formula & space group & case & theory & remark & result & observed \\
\hline
ordered Mg$_{0.5}$Zn$_{0.5}$SiN$_{2}$ & Pc, #7 & at 10 GPa & DFT-LDA & - & hole mass (harmonic mean over directions) 1.108 m_e & - \\
SnGeSi4N8 & Pm & - & PBE+D3 & - & hole mass (harmonic mean over directions) 1.387 m_e & - \\
ordered InGa$_{0.5}$Al$_{0.5}$O$_{3}$ & R3, #146 & +2% isotropic strain within the (0001) plane & r2SCAN+D4 & - & hole mass (harmonic mean over directions) 2.540 m_e & - \\
21R-SiC & R3m & -1% biaxial strain in the (0001) plane & GGA-PBEsol & - & hole mass (harmonic mean over directions) 0.726 m_e; energy relative to the unstrained cell 3.987 meV/atom; mean in-plane stress, positive in tension -6.208 GPa & unstrained SiC (α, P63mc): hole mass 1 m_e (weighted average) \\
Ba2PbSn3O9 & P4/mmm & at 7.5 GPa & mBJ & doubtful & hole mass (harmonic mean over directions) 2.093 m_e & - \\
In5AlP4As2 & Cm & - & r2SCAN meta-GGA & - & hole mass (harmonic mean over directions) 0.182 m_e & - \\
cubic perovskite SnTiO$_{3}$ & - & - & r2SCAN meta-GGA & - & hole mass (harmonic mean over directions) 0.370 m_e & - \\
cubic PbTiO$_{3}$ & Pm-3m, #221 & - & SCAN & - & hole mass (harmonic mean over directions) 0.441 m_e & - \\
In$_{2}$Si$_{2}$O$_{7}$ & C2/m, #12 & +1.5% isotropic strain within the (100) plane & DFT-LDA & doubtful & hole mass (harmonic mean over directions) 2.023 m_e & - \\
In6TeSSe4 & Cm & - & PBE+D3(BJ) & - & hole mass (harmonic mean over directions) 0.259 m_e & - \\
ordered Si$_{0.375}$Ge$_{0.625}$ & P-43m, #215 & - & GGA-PBEsol & - & hole mass (harmonic mean over directions) 0.124 m_e & - \\
ordered Mg$_{0.6}$Zn$_{0.4}$O & R-3m, #166 & -4.5% (0001) biaxial strain, out-of-plane dimension fixed & DFT-LDA & - & hole mass (harmonic mean over directions) 1.122 m_e & - \\
Sr$_{2}$ZrSnO$_{6}$ & P4/m, #83 & - & GGA-PBEsol & - & hole mass (harmonic mean over directions) 1.125 m_e & - \\
Cd10SSe9 & Cm & +1.5% shear strain between [010] and [100] & optB88-vdW & - & hole mass (harmonic mean over directions) 0.173 m_e & - \\
GeWO$_{5}$ & I4mm, #107 & - & PW91 & doubtful & hole mass (harmonic mean over directions) 1.498 m_e & - \\
PbSi$_{3}$C$_{4}$ & Cm, #8 & - & r2SCAN meta-GGA & - & hole mass (harmonic mean over directions) 0.615 m_e & - \\